Computed values

Co2Pt2IrAl (P4mm), on the lattice of Co2Pt2NiAl by PBEsol (remark: without LO-TO splitting) -> top optical phonon 383 cm-1
TiVMoRuN2 (C2) by LDA (remark: doubtful: it includes the strain energy of another functional's geometry) -> energy of mixing from Ti2MoRuN2 and V2MoRuN2 in the Imm2 structure -1.203 meV/atom
pyrite-type cobalt phosphosulfide by LDA+U -> static permittivity 21.8
ZnSb2 (Pna21) by HSE06 -> computed smallest direct gap 1.329 eV
LaNiGe (P4/nmm) by r2SCAN -> density of states within about 0.2 eV of the Fermi level 0.746 states/eV per atom, Drude plasma energy (mean over directions) 2.953 eV, Drude plasma energy (in the basal plane) 3.184 eV, Drude plasma energy (along c) 2.426 eV, resistivity times mean free path, ρλ (mean over directions) 19.62 10⁻¹⁶ Ω m², resistivity times mean free path, ρλ (in the basal plane) 17.23 10⁻¹⁶ Ω m²
IrIn6 (P4/mmm), -2% biaxial strain in the (001) plane by HSE06 -> computed band gap 0.00 eV
W4S5Se3 (P3m1), at 1 GPa by HSE06+D3(BJ) -> computed band gap 1.05 eV
BeAg2Br4 (I-42m) by HSE06 -> volume 30.6 Å³/atom